Calculated properties

According to PBEsol, Ti4H5 (space group P-42m, no. 111) ((001) in-plane biaxial strain of -1.5%) has a mean density of states in a window of roughly ±0.2 eV centred on E_F of 0.558 states/eV per atom, a strain energy of 1.661 meV/atom and a mean in-plane stress (negative in compression) of -2.167 GPa. According to TPSS, NbMo (space group Cmmm, no. 65) ((100) in-plane biaxial strain of +3%) has a mean density of states in a window of roughly ±0.2 eV centred on E_F of 0.728 states/eV per atom and an average v_F of 6.624 10⁵ m/s. At the LAK level, AuTlSe2 (space group I-4m2, no. 119) ((001) in-plane biaxial strain of -0.5%) shows a mean density of states in a window of roughly ±0.2 eV centred on E_F of 0.709 states/eV per atom and an average v_F of 3.889 10⁵ m/s. At the r2SCAN level, La2HgPbSi2 (space group Imm2) (+1.5% uniaxial strain along [100]) shows a mean density of states in a window of roughly ±0.2 eV centred on E_F of 0.327 states/eV per atom. At the TPSS level, MoCd6 (space group Fm-3m, no. 225) (remark: doubtful) shows a mean density of states in a window of roughly ±0.2 eV centred on E_F of 0.453 states/eV per atom and a DOS spin polarization near E_F of -49.33 %. At the optB88-vdW level, zinc silicon nitride (space group P-6m2, no. 187) shows a mean density of states in a window of roughly ±0.2 eV centred on E_F of 0.438 states/eV per atom. At the vdW-DF-cx level, PbAl2SnO6 (space group P-3m1, no. 164) shows a mean density of states in a window of roughly ±0.2 eV centred on E_F of 0.114 states/eV per atom. At the LDA level, IrAuCd4Al2 (space group R3m, no. 160) shows a mean density of states in a window of roughly ±0.2 eV centred on E_F of 0.362 states/eV per atom. According to AM05, Fe3Co (space group Pm-3m, no. 221) has a mean density of states in a window of roughly ±0.2 eV centred on E_F of 1.256 states/eV per atom, a DOS spin polarization near E_F of -71.00 % and a maximum site-projected spin moment of 2.621 μ_B. According to PBE, Zn4ZrP2As2 (space group P4/mmm, no. 123) has a mean density of states in a window of roughly ±0.2 eV centred on E_F of 0.174 states/eV per atom. According to PBE+D3(BJ), VMoS2Se2 (space group P-6m2, no. 187) ((0001) in-plane biaxial strain of +0.8%) has a mean density of states in a window of roughly ±0.2 eV centred on E_F of 0.224 states/eV per atom, a DOS spin polarization near E_F of -12.87 %, a maximum site-projected spin moment of 0.820 μ_B, a strain energy of 1.486 meV/atom and a mean in-plane stress (negative in compression) of 1.722 GPa. At the PBE level, a sheet of Cd2SnGeS4 shows a mean density of states in a window of roughly ±0.2 eV centred on E_F of 0.169 states/eV per atom. According to PBEsol, ordered Ti2In0.5Al0.5C (space group P-6m2, no. 187) ((0001) in-plane biaxial strain of -3%) has a mean density of states in a window of roughly ±0.2 eV centred on E_F of 0.363 states/eV per atom, a strain energy of 30.09 meV/atom and a mean in-plane stress (negative in compression) of -11.78 GPa. According to PBE, Si3CGe2 (space group Imm2, no. 44) ((001) in-plane biaxial strain of +3%) has a mean density of states in a window of roughly ±0.2 eV centred on E_F of 0.077 states/eV per atom. At the r2SCAN+D3(BJ) level, Cu2Ga2Se3Te (space group R3m) shows a mean density of states in a window of roughly ±0.2 eV centred on E_F of 0.415 states/eV per atom. At the PBE level, TiMo4 (space group Fmmm, no. 69) shows a mean density of states in a window of roughly ±0.2 eV centred on E_F of 0.825 states/eV per atom. At the PBEsol level, TiCoNi2Al2 (space group P3m1, no. 156) ((0001) in-plane biaxial strain of +1%) shows a mean density of states in a window of roughly ±0.2 eV centred on E_F of 0.797 states/eV per atom, a strain energy of 2.981 meV/atom and a mean in-plane stress (negative in compression) of 3.826 GPa. At the r2SCAN level, erbium disilicide (space group P6/mmm, no. 191) ((0001) in-plane biaxial strain of -2%) (remark: doubtful: the run may have ended in a false, metastable or unconverged electronic or spin state) shows a mean density of states in a window of roughly ±0.2 eV centred on E_F of 1.057 states/eV per atom, an average v_F of 2.047 10⁵ m/s, a DOS spin polarization near E_F of -59.10 % and a maximum site-projected spin moment of 2.514 μ_B. According to r2SCAN, WZrSi2 (space group Pmc21, no. 26) (fixed WTiSi2 cell) has a mean density of states in a window of roughly ±0.2 eV centred on E_F of 0.549 states/eV per atom. According to r2SCAN, PdPtS2 (space group P-3m1) has a mean density of states in a window of roughly ±0.2 eV centred on E_F of 0.380 states/eV per atom. According to PBE+D3(BJ), NbWSe3Te (space group P3m1, no. 156) (+3% equibiaxial strain in (0001), other strain components zero) has a mean density of states in a window of roughly ±0.2 eV centred on E_F of 0.553 states/eV per atom, a strain energy of 20.60 meV/atom and a mean in-plane stress (negative in compression) of 5.156 GPa. According to r2SCAN, tetragonal LaC2 (space group I4/mmm) (+1.6% uniaxial strain along [001], other dimensions held) has a mean density of states in a window of roughly ±0.2 eV centred on E_F of 0.339 states/eV per atom, an average v_F of 7.355 10⁵ m/s, a strain energy of 4.464 meV/atom and a σ_uniaxial (tensile > 0) of 5.056 GPa. At the LDA+SOC level, Ba2SbI (space group P4/mmm, no. 123) ((001) in-plane biaxial strain of +2.4%) (remark: doubtful) shows a mean density of states in a window of roughly ±0.2 eV centred on E_F of 0.162 states/eV per atom. According to SCAN, WTiCN (space group R3m, no. 160) has a mean density of states in a window of roughly ±0.2 eV centred on E_F of 0.308 states/eV per atom and an average v_F of 6.775 10⁵ m/s. According to RPBE, a two-dimensional (2D) nanosheet of TaWS4 has a mean density of states in a window of roughly ±0.2 eV centred on E_F of 0.402 states/eV per atom. At the LDA level, CrMoN2 (space group P-6m2, no. 187) (remark: not the ground state) shows a mean density of states in a window of roughly ±0.2 eV centred on E_F of 0.717 states/eV per atom, an average v_F of 2.713 10⁵ m/s, a DOS spin polarization near E_F of 33.55 % and a maximum site-projected spin moment of 0.742 μ_B. According to PBEsol, a two-dimensional (2D) nanosheet of LuTaS2Se2 (+1% in-plane biaxial strain) has a mean density of states in a window of roughly ±0.2 eV centred on E_F of 0.123 states/eV per atom, a strain energy of 1.427 meV/atom and an avg. in-plane σ_2D (tension > 0) of 0.695 N/m. At the r2SCAN level, Sr2HfNbO6 (space group P4/mmm, no. 123) (3 GPa) shows a mean density of states in a window of roughly ±0.2 eV centred on E_F of 0.225 states/eV per atom. At the rev-vdW-DF2 level, Re2SSeTe2 (space group P3m1) shows a mean density of states in a window of roughly ±0.2 eV centred on E_F of 0.924 states/eV per atom. According to AM05, Pd5InAs (space group P4/mmm) has a mean density of states in a window of roughly ±0.2 eV centred on E_F of 0.183 states/eV per atom. According to PBEsol, Hf3ZrCN3 (space group R3m, no. 160) (-1% [0001] uniaxial strain) has a mean density of states in a window of roughly ±0.2 eV centred on E_F of 0.290 states/eV per atom. At the PBEsol level, CsCl-type cobalt aluminide shows a mean density of states in a window of roughly ±0.2 eV centred on E_F of 0.500 states/eV per atom and an average v_F of 3.052 10⁵ m/s.